Computed values

harmonic transition-state theory on rev-vdW-DF2 run on elementary step Si2H6* → SiH3SiH2* + H* on tetragonal WSi2(112) (Si termination) with CH3 pre-adsorbed at 4.8 per nm², 1.24 nm² surface supercell (remark: this method missed its lab check on clean surfaces' barriers) finished: decadic logarithm of the forward rate coefficient in s⁻¹ at 200 °C = 3.3, decadic logarithm of the forward rate coefficient in s⁻¹ at 300 °C = 4.6, decadic logarithm of the forward rate coefficient in s⁻¹ at 400 °C = 5.5, log₁₀ of the reaction probability per gas-surface collision at 300 °C, without blocking by the layer = -8.8
DD-PBE0 on HSE06 geometries run on beta-Ga2O3 [C2/m], In on Ga's site next to Mg on Ga's site, charge 0, spin 1/2, on the Ga site with 6 O at a mean 2.00 Å and the Ga site with 6 O at a mean 2.00 Å, about C1 symmetry finished: total spin population on the Ga atoms = -0.01 electrons, total spin population on the In atoms = 0.00 electrons, total spin population on the Mg atoms = 0.00 electrons, total spin population on the O atoms = 1.02 electrons
r2SCAN with semicore states run on amorphous oxide with a metal composition of In:Ga:Zn = 3:2:1, O atom (bonded to 2 In and 1 Ga at 1.81 to 2.13 Å), defect-free, melt-quenched sample 4 (remark: such values missed their lab check; a learned potential made the glass) finished: ¹⁷O C_Q = 5.40 MHz
r2SCAN run on orthorhombic HfO2 [Pca21], N_O–V_O, charge +3, at a 3-fold site of O, C1 symmetry, local vibrational mode: the only one, mainly a stretch of O-N (remark: its lab check passed, but had no case like this; may lie within the host's longitudinal optical band) finished: change in harmonic vibrational frequency on ¹⁵N labelling of the ¹⁴N atom of the defect = -14.2 cm⁻¹, harmonic isotopic shift on replacing ¹⁶O with ¹⁸O at a site 1.52 Å from the defect's N = -16.7 cm⁻¹
LC-ωPBE-D3(BJ)/SMD//B3LYP-D4 run on aqueous reaction SiF3-NHSiH3 + OH⁻ (Si–N scission, SiN_x cluster model), 6 added explicit waters, c(etchant) = 1 mol/L, along the associative path (remark: this method missed its lab check) finished: G(INT3, adduct) − G(separated reactants) at 25 °C = -78.5 kJ mol⁻¹, TS4 Gibbs energy ΔG referenced to the separate reactants at 25 °C (Si–N bond rupture) = -62.5 kJ mol⁻¹, product-complex free energy at 25 °C, referenced to the free reactants = -95.2 kJ mol⁻¹
LAK on r2SCAN geometries run on amorphous oxide with a metal composition of In:Ga:Zn = 2:3:1, O atom (bonded to 1 In and 2 Ga at 1.81 to 2.17 Å), defect-free, melt-quenched sample 5 (remark: such values missed their lab check; a learned potential made the glass) finished: ¹⁷O C_Q = 5.47 MHz
r2SCAN run on amorphous oxide with a metal composition of In:Ga:Zn = 2:1:2, O atom (bonded to 2 In and 1 Zn; 2.03 Å from the defect) at interstitial H (charge -1; as a hydroxyl; nearest metals Zn at 2.4 Å, In at 2.5 Å, Zn at 2.7 Å, In at 2.9 Å and In at 3.0 Å) (remark: not checked against measurements; a learned potential made the glass; it may ionize in a larger cell; metals trap two of the electrons, and in HSE06 such forms are almost never as stable as charge +1; without the cell's charged background, about 0.2 eV higher per unit of positive charge; with the core hole its sign may differ) finished: O 1s BE shift (initial state only) vs. mean O BE of the defect-free film = -0.31 eV, defect-induced initial-state shift in the O 1s binding energy of the same atom = -0.02 eV
r2SCAN run on cuprite (Cu2O), N_O–Zn_Cu, in the q = 0 charge state (remark: such values missed their lab check, which had only other elements) finished: Cu 2p ΔBE (initial state, defective minus perfect crystal, 3-atom average at 2.3 Å from the defect center) = 0.03 eV, Cu 2p ΔBE (initial state, defective minus perfect crystal, 6-atom average at 3.2 Å from the defect center) = 0.11 eV, mean Cu 2p BE shift vs. defect-free bulk in the initial-state approximation (2 atoms 3.8 Å from the defect centre, lower-valued of 2 groups at this distance) = -0.13 eV, initial-state ΔEB(Cu 2p) w.r.t. perfect crystal (avg. of 3 atoms at r = 3.8 Å from defect center, higher-valued of 2 site types at this r) = 0.09 eV, Cu 2p ΔBE (initial state, defective minus perfect crystal, 3-atom average at 4.3 Å from the defect center) = -0.14 eV
HSE06-D3(BJ)//r2SCAN+rVV10 run on α-cristobalite SiO2(101) surface with 4.9 single silanol groups/nm², reaction O-H* + Si(OEt)4 + MeNH2 → O-Si(OEt)3* + EtOH + MeNH2 (first ligand exchange), 1.63 nm² surface cell finished: computed initial band gap Eg of the thin slab with its surface states = 7.75 eV, E_HOMO − E_vac of the slab before the reaction step = -9.20 eV, pre-reaction slab LUMO (vs. vacuum) = -1.44 eV, computed final-state band gap Eg of the thin slab (with surface states, without any gas-phase product) = 7.06 eV, E_HOMO − E_vac of the slab after the reaction step with any gaseous product removed = -7.89 eV, lowest unoccupied energy level of the product slab with respect to vacuum, without any gaseous by-product = -0.83 eV
HSE06 run on monoclinic O2Zr, Cr_Zr defect, charge -2, spin 2, about C1 symmetry, nucleus: O with 1 Cr at 2.00 Å and 2 Zr at 2.00 to 2.10 Å, 2.0 Å from the atom with the most spin finished: ¹⁷O A-tensor eigenvalue of smallest magnitude = 2.64 MHz, principal component of A(¹⁷O) with the second-largest magnitude = 2.89 MHz, ¹⁷O A-tensor eigenvalue of largest magnitude = 3.52 MHz, core correction A1c to the ¹⁷O Fermi-contact hyperfine coupling = -0.23 MHz
r2SCAN+rVV10 + harmonic transition-state theory on rescaled r2SCAN geometries and vibrations run on TiTaN2 [I41/amd], F migration by the interstitial mechanism, in the slowest direction, nearly isotropic (remark: not checked against measurements; the real crystal is probably full of vacancies, unlike this ideal one; most of the impurity would be trapped at vacancies, so a measured diffusivity would be lower) finished: base-10 logarithm of the diffusivity D (m²/s) at 100 °C = -20.8, base-10 logarithm of the diffusivity D (m²/s) at 400 °C = -14.5, base-10 logarithm of the diffusivity D (m²/s) at 800 °C = -11.8, Arrhenius activation energy Ea of diffusion at 400 °C = 1.01 eV, common logarithm of the diffusion frequency factor D₀ in m²/s at 400 °C = -7.0
RPBE//r2SCAN+rVV10 run on bare Ta(110), etch step CH3F(g) → CH3 (on 3 Ta) + F (on 3 Ta) (CH3F breaking its C-F bond), 1.23 nm² cell (remark: not checked against measurements) finished: E_ads of the reactant prior to reaction (more negative = stronger binding) = 0.08 eV, ΔE from the separated reactants to the product = -2.54 eV